We ran r2SCAN meta-GGA on the GaLiO2 (110) surface in I-42d (6.3 Å thin film) and found that its surface energy is 1.42 J/m2.
We ran DFT (PBEsol) on the HfIr2Mg (110) surface in Fm-3m (4.5 Å thin film) and found that its surface energy is 2.07 J/m2.
We ran r2SCAN meta-GGA on the Ag5Sn (010) surface in Cmmm (12.1 Å thin film) and found that its surface energy is 1.12 J/m2.
We ran r²SCAN+SOC on the C2Mo3N2Ta (11-20) surface in P-6m2 (5.8 Å thin film) and found that its surface energy is 2.98 J/m2.
We ran HISS on the Ni3P (001) surface in Cmcm (6.6 Å thin film) (remark: doubtful: it includes the strain energy of another functional's geometry) and found that its surface energy is 2.03 J/m2.
We ran vdW-DF-C09 on the CuFePd3 (010) surface in Cmcm (8.9 Å thin film) (remark: doubtful: it includes the strain energy of another functional's geometry) and found that its surface energy is 1.98 J/m2.
We ran HSE06 hybrid DFT on the (100) surface of In2AlN3 in I-4m2 (6.7 Å film) and found that its surface energy is 1.65 J/m2.
When the AlAuHfNi (10-10) surface in P-3m1 (11.0 Å thin film) is calculated with MACE-MPA-0 (machine-learned potential), the surface energy is 1.95 J/m2.